an isolated pair of neutral Au and Tl atoms (lowest electronic state found, classical scattering by the repulsive part of the potential, by centre-of-mass energy) was studied in scalar-relativistic CCSD(T) (remark: not checked against measurements), where its transport cross-section σtr at E = 100 eV equals 6.22 Å² and its transport cross-section σtr at E = 300 eV equals 4.13 Å². Within PBEsol, lanthanum copper germanide (LaCuGe2) (Cmcm) (crystal structure from r2SCAN, cell edges c, a, b in order of increasing length) is found to have a ρλ along the a axis at constant λ of 21.7 ×10⁻¹⁶ Ω m², a (ρ₀λ)_b, constant mean free path of 33.2 ×10⁻¹⁶ Ω m², a c-axis ρ₀λ figure of merit in the constant-mean-free-path approximation of 22.7 ×10⁻¹⁶ Ω m² and a resistivity × mean free path (constant MFP, based on direction-averaged conductivity) of 24.9 ×10⁻¹⁶ Ω m². O on F's site in CaF2 (Fm-3m) (in its lowest form at each charge) was studied in r2SCAN (remark: not checked against measurements), where its defect relaxation volume in charge state -1 at EF = E_VBM equals 5.5 Å³, its relaxation volume for q = -1, EF at the CBM equals -5.3 Å³, its biaxial strain coefficient of the formation energy ((001) plane, tensile strain positive) in charge state -1, Fermi energy at the valence-band maximum equals -44 meV/% and its dE_f/dε (uniaxial stress ∥ [110], tensile ε > 0, q = -1, EF = E_VBM) equals -12 meV/%. Within r2SCAN ΔSCF on r2SCAN+rVV10 geometries, an O atom (bonded to C, and to Hf of the surface) of intact adsorbed acetic acid on OH-terminated amorphous HfO2 (6.7 OH nm⁻²) (surface coverage 0.84 nm⁻²) (remark: not checked against measurements; one small patch, and a learned potential made the glass) is found to have an O 1s binding energy minus that of O bonded to C in gaseous AcOH of -0.86 eV, an initial-state contribution to the oxygen 1s chemical shift from oxygen bonded to carbon in AcOH vapour of 0.78 eV and a screening contribution to the O 1s binding energy shift with respect to O bound to C in gaseous AcOH of -1.64 eV.